First-principles data

barium copper oxide (BaCu$_{2}$O$_{2}$) in No. 141, (100) biaxial strain, ε = -1.5% by DFT (PBE) => calculated band gap 1.29 eV